Calculated properties

formula; space group; method; result
cubic LuCu6O8I; No. 225; DFT-r2SCAN; "unscreened Drude plasma energy 1.64 eV; lowest plasmon frequency 12.08 eV; percentage of solar radiation absorbed by an opaque slab 72 %; T_lum (film thickness 10 nm) 57 %; average imaginary part of the interband relative permittivity (800–2500 nm) 7.3"
Y3Ni4Si4; Immm; DFT-r2SCAN; "unscreened Drude plasma energy 2.79 eV; smallest principal Drude plasma energy ħω_p 2.41 eV; lowest plasmon frequency 16.54 eV; percentage of solar radiation absorbed by an opaque slab 51 %; T_lum (film thickness 10 nm) 27 %; width of the hyperbolic region 0.00 eV"
LaPd3Ga2; P6/mmm; DFT-r2SCAN; "unscreened Drude plasma energy 5.12 eV; smallest principal Drude plasma energy ħω_p 3.65 eV; lowest plasmon frequency 12.69 eV; localized surface plasmon resonance quality factor −ε1/ε2 at 633 nm 0.28; percentage of solar radiation absorbed by an opaque slab 41 %; T_lum (film thickness 10 nm) 33 %"
monoclinic Sr3Ag2In4; No. 12; DFT-r2SCAN; "unscreened Drude plasma energy 3.28 eV; smallest principal Drude plasma energy ħω_p 2.40 eV; lowest plasmon frequency 10.49 eV; localized surface plasmon resonance quality factor −ε1/ε2 at 633 nm 0.50; percentage of solar radiation absorbed by an opaque slab 41 %; T_lum (film thickness 10 nm) 29 %"
Ca3Ga3Si2; Cmcm; DFT-r2SCAN; "unscreened Drude plasma energy 2.84 eV; smallest principal Drude plasma energy ħω_p 1.49 eV; lowest plasmon frequency 13.13 eV; percentage of solar radiation absorbed by an opaque slab 52 %; T_lum (film thickness 10 nm) 27 %; width of the hyperbolic region 0.37 eV"
hexagonal LaPtSi; No. 187; DFT-r2SCAN; "unscreened Drude plasma energy 4.39 eV; smallest principal Drude plasma energy ħω_p 2.23 eV; lowest plasmon frequency 13.72 eV; localized surface plasmon resonance quality factor −ε1/ε2 at 633 nm 0.42; percentage of solar radiation absorbed by an opaque slab 43 %; T_lum (film thickness 10 nm) 46 %"
cubic iron distannide; No. 225; DFT-r2SCAN; "unscreened Drude plasma energy 3.48 eV; lowest plasmon frequency 14.41 eV; percentage of solar radiation absorbed by an opaque slab 38 %; T_lum (film thickness 10 nm) 15 %; average imaginary part of the interband relative permittivity (800–2500 nm) 46"
Zr2Cu3Al; P63/mmc; DFT-r2SCAN; "unscreened Drude plasma energy 3.74 eV; smallest principal Drude plasma energy ħω_p 3.68 eV; lowest plasmon frequency 15.93 eV; localized surface plasmon resonance quality factor −ε1/ε2 at 633 nm 0.29; percentage of solar radiation absorbed by an opaque slab 38 %; T_lum (film thickness 10 nm) 24 %"
tetragonal Bi3InTe4; No. 139; r2SCAN+rVV10; "unscreened Drude plasma energy 6.32 eV; smallest principal Drude plasma energy ħω_p 5.48 eV; lowest plasmon frequency 14.80 eV; localized surface plasmon resonance quality factor −ε1/ε2 at 633 nm 0.65; percentage of solar radiation absorbed by an opaque slab 22 %; T_lum (film thickness 10 nm) 20 %"
orthorhombic Co4Ni3; No. 71; DFT-r2SCAN; "unscreened Drude plasma energy 6.97 eV; smallest principal Drude plasma energy ħω_p 6.52 eV; lowest plasmon frequency 11.99 eV; localized surface plasmon resonance quality factor −ε1/ε2 at 633 nm 0.40; percentage of solar radiation absorbed by an opaque slab 29 %; T_lum (film thickness 10 nm) 19 %"
Nb5Te; Cmmm; DFT-r2SCAN; "unscreened Drude plasma energy 3.95 eV; smallest principal Drude plasma energy ħω_p 3.72 eV; lowest plasmon frequency 20.93 eV; localized surface plasmon resonance quality factor −ε1/ε2 at 633 nm 0.09; percentage of solar radiation absorbed by an opaque slab 38 %; T_lum (film thickness 10 nm) 18 %"
tetragonal Mg3Pt4Cu; No. 123; DFT-r2SCAN; "unscreened Drude plasma energy 6.17 eV; smallest principal Drude plasma energy ħω_p 6.04 eV; localized surface plasmon resonance quality factor −ε1/ε2 at 633 nm 0.25; percentage of solar radiation absorbed by an opaque slab 33 %; T_lum (film thickness 10 nm) 25 %; width of the hyperbolic region 0.00 eV"
tetragonal Ba2PdPt4In3; No. 115; DFT-r2SCAN; "unscreened Drude plasma energy 3.73 eV; smallest principal Drude plasma energy ħω_p 2.27 eV; lowest plasmon frequency 10.24 eV; localized surface plasmon resonance quality factor −ε1/ε2 at 633 nm 0.32; percentage of solar radiation absorbed by an opaque slab 40 %; T_lum (film thickness 10 nm) 35 %"
cubic Ta3CuAl2C; No. 227; DFT-r2SCAN; "unscreened Drude plasma energy 2.15 eV; lowest plasmon frequency 20.13 eV; localized surface plasmon resonance quality factor −ε1/ε2 at 633 nm 0.04; percentage of solar radiation absorbed by an opaque slab 44 %; T_lum (film thickness 10 nm) 25 %; average imaginary part of the interband relative permittivity (800–2500 nm) 40"
Sc4PtCu3; P4/mmm; DFT-r2SCAN; "unscreened Drude plasma energy 4.89 eV; smallest principal Drude plasma energy ħω_p 4.79 eV; lowest plasmon frequency 12.91 eV; localized surface plasmon resonance quality factor −ε1/ε2 at 633 nm 0.51; percentage of solar radiation absorbed by an opaque slab 40 %; T_lum (film thickness 10 nm) 53 %"
Ti5Mn4Ga; P4/mmm; DFT-r2SCAN; "unscreened Drude plasma energy 3.53 eV; smallest principal Drude plasma energy ħω_p 2.13 eV; lowest plasmon frequency 16.17 eV; percentage of solar radiation absorbed by an opaque slab 44 %; T_lum (film thickness 10 nm) 18 %; width of the hyperbolic region 0.00 eV"